{"compound": "Ru2Al3", "space_group": "I4/mmm", "system": "vacancy-assisted antimony migration, starting from Sb on Ru's site and a vacancy of Ru, whose lowest pair has Sb moved to Al's site", "method": "RPBE on r2SCAN geometries", "remark": "not checked against measurements; the host rearranges differently round the pair and the lone vacancy", "binding energy of the solute–vacancy pair (positive values mean binding) [eV]": 0.84}
{"compound": "atomic H on Co–Si-terminated CoSi(100) in the presence of 3.4 adsorbed CH2CHCH2 per nm²", "system": "1.17 nm² cell", "method": "rev-vdW-DF2", "remark": "this method missed its lab check on clean surfaces", "formation energy with H2(g) as the reference state [eV]": -0.19, "shift in adsorption energy vs. the clean surface (positive if weaker) [eV]": 0.03}
{"compound": "bilayer of WSiGeN4 (N-Si-N-W-N-Ge-N from the bottom) on WSi2N4 in AbBcBbA AcCbCcA stacking", "system": "sites lettered from the bottom, anions in capitals, strained to a common lattice", "method": "LDA", "remark": "not checked against measurements", "ΔE vs. AbBcBbA BaAcAaB stacking [meV per unit cell]": 67.77, "d_int (distance between the layers' facing atomic planes) [Å]": 3.627, "electrostatic potential offset between vacuum plateaus (top minus bottom) [mV]": -538.9}
{"compound": "N vacancy close to the Al0.25Ga0.75N(0001)/Al2O3 interface", "system": "4.0 Å into the Al0.25Ga0.75N from interface 1, the Ga face, (0001), of Al0.25Ga0.75N against Al2O3, total charge +1, reaction: the N vacancy + H2 → 2 H on its cations", "method": "HSE06 + transition-state theory with a kT/h prefactor", "remark": "one path at one site in one model; the H2 is bound to the site; not checked against measurements", "zero-point-corrected log10 of the reverse reaction rate in s⁻¹ at 125 °C": -10.6, "zero-point-corrected log10 of the reverse reaction rate in s⁻¹ at 400 °C": -0.7}
{"compound": "titanium disilicide (TiSi2)", "space_group": "Cmcm", "system": "tantalum incorporated on the silicon sublattice (TaSi), the lowest of the inequivalent sites, rich limits set by the pure elements or spontaneous vacancies, ignoring other compounds", "method": "RPBE on r2SCAN geometries", "remark": "not checked against measurements", "solution energy of Ta under Ti-rich conditions, relative to bulk Ta [eV]": 0.44, "solution energy of Ta under Si-rich conditions, relative to bulk Ta [eV]": 1.13}
{"compound": "amorphous SiOₓ with x = 1.75 (modelled as Si40O70)", "system": "reaction Si-O + HBr → Si-Br + H-O of one molecule with one Si-O bond, at one 1.62 Å bond picked as typical, with the attacked Si bonded to 4 O, and the leaving O to 2 Si at an angle of 127° to the bond, before the molecule comes", "method": "r2SCAN+rVV10", "remark": "the glass is a bond-switching model", "net charge on the attacked Si by Bader partitioning [e]": 3.26, "Bader effective charge of the departing O atom [e]": -1.63}
{"compound": "amorphous InGaZnO_x (In/Ga/Zn molar ratio 10/1/1)", "system": "O atom (bonded to 3 In and 1 Ga; to 2 In and 1 Ga without the defect; 2.65 Å from the defect) at interstitial H (charge -1; as a hydroxyl; nearest metals Ga at 2.4 Å, In at 2.6 Å, In at 2.7 Å, In at 2.7 Å and In at 3.2 Å)", "method": "r²SCAN", "remark": "not checked against measurements; a learned potential made the glass; metals trap two of the electrons, and in HSE06 such forms are almost never as stable as charge +1; includes a lasting rearrangement of the glass; without the cell's charged background, about 0.2 eV higher per unit of positive charge; with the core hole its sign may differ", "O 1s XPS binding energy shift (initial-state approximation) referenced to the mean of all O sites in the defect-free film [eV]": 0.20, "initial-state O 1s core-level binding energy shift relative to the same atom in the defect-free structure [eV]": 0.09}
{"compound": "h-BN", "space_group": "P63/mmc", "system": "C on N's site next to a vacancy of B, at the measured lattice, charge -1, spin 1/2, about C1 symmetry", "method": "HSE", "remark": "a lower, rearranged state exists", "total boron spin population [electrons]": 0.20, "total carbon spin population [electrons]": 0.62, "total nitrogen spin population [electrons]": 0.19}
{"compound": "N diffusion along the coincidence interface of Rh(111) with N-terminated WC-type TaN(0001)", "system": "matched at 16:13 surface cells, rotated by 13.9°, TaN strained by 1.5% and 1.5%", "method": "RPBE", "remark": "the same calculation in r2SCAN missed its lab check; an idealized interface", "N interstitial migration barrier along [-101] [eV]": 1.04, "N interstitial migration barrier along [1-21] [eV]": 1.04}
{"compound": "corundum (alumina)", "system": "nickel incorporated on the aluminum sublattice (NiAl), net spin 0 μB at charge +1 and 1 μB at charge 0", "method": "DD-r2SCAN", "remark": "a lower electronic state was found; such values missed their lab check", "Franck–Condon shift dFC in charge state +1, from the geometry of charge state 0 [eV]": 1.27, "Huang–Rhys factor for lattice relaxation after the charge-state change 0 → +1, evaluated in charge state +1": 16, "effective phonon frequency ħΩ for charge state +1 in the +1/0 configuration coordinate diagram [meV]": 69, "Franck–Condon shift dFC in charge state 0, from the geometry of charge state +1 [eV]": 1.35, "Huang–Rhys factor for lattice relaxation after the charge-state change +1 → 0, evaluated in charge state 0": 18, "effective phonon frequency ħΩ for charge state 0 in the +1/0 configuration coordinate diagram [meV]": 68}
{"compound": "ZrO2:Tb (12.5 cat%) in the monoclinic P21/c phase with compensating V_O on 3.12% of sites", "system": "stress-free, one quasi-random Zr28Tb4O62 cell", "method": "GGA-PBEsol", "remark": "not checked against measurements", "shortest lattice parameter of the pseudocubic cell [Å]": 5.178, "median of the three pseudocubic lattice parameters [Å]": 5.230, "longest pseudocubic lattice parameter [Å]": 5.327}
{"compound": "SiO2 layer on the (110) surface of silicon", "system": "Si atom (bonded to 3 O at 1.62 to 1.64 Å and 1 Si at 2.43 Å; 1.4 Å from the defect's centre; 3.6 Å into the amorphous SiO2 from the interface) at an O vacancy (charge 0; 3.4 Å into the amorphous SiO2 from the interface) in a stack", "method": "HSE", "remark": "one small model of the interface", "q_IAO(Si) in the ground state [e]": 1.40}
{"compound": "molybdenum disilicide (MoSi2)", "space_group": "I4/mmm", "system": "antimony incorporated on the silicon sublattice (SbSi), rich limits set by the pure elements or spontaneous vacancies, ignoring other compounds", "method": "PBEsol on r2SCAN geometries", "remark": "not checked against measurements; may not be converged with the cell's size", "solution energy of Sb under Mo-rich conditions, relative to bulk Sb [eV]": 1.32, "solution energy of Sb under Si-rich conditions, relative to bulk Sb [eV]": 2.23}
{"compound": "the gas-phase dissociative electron attachment e⁻ + InCl2(iPr-amd) → InCl2⁻ + iPr-amd", "system": "iPr-amd: N,N'-diisopropylacetamidinato", "method": "PBE0-D3(BJ)//ωB97X-D3(BJ)", "remark": "not checked against measurements", "minimum energy thermochemically required for the reaction at 0 K [eV]": 0.31}
{"compound": "Ga2O3 with an amorphous structure", "system": "reaction Ga-O + H2 → Ga-H + H-O of one molecule with one Ga-O bond, at one 1.87 Å bond picked as typical, with the attacked Ga bonded to 4 O, and the leaving O to 3 Ga at angles of 111° and 121° to the bond, at the transition state", "method": "r2SCAN+rVV10", "remark": "a learned potential made the glass; other bonds change too; reducing the cations instead may be far more favourable", "d(Ga–O) between the attacked and leaving atoms [Å]": 3.10, "r(Ga_attacked–H_mol) for the molecule's attacking atom [Å]": 1.72, "distance of the transferred hydrogen from the incoming molecule's attacking hydrogen [Å]": 0.87, "O···H distance (leaving atom to transferred atom) [Å]": 1.35}
{"compound": "amorphous indium gallium oxide with an atomic In:Ga ratio of 1:2", "system": "In atom (bonded to 5 O; to 6 O without the defect; 2.30 Å from the defect) at an O vacancy (charge +2; the missing O was bonded to 2 In and 1 Ga; nearest metals In at 2.2 Å, In at 2.3 Å, Ga at 2.8 Å, Ga at 3.3 Å and Ga at 3.5 Å)", "method": "LAK on r2SCAN geometries", "remark": "such values missed their lab check, which had only other elements; a learned potential made the glass; includes a lasting rearrangement of the glass", "¹¹⁵In quadrupolar coupling constant C_Q [MHz]": 246}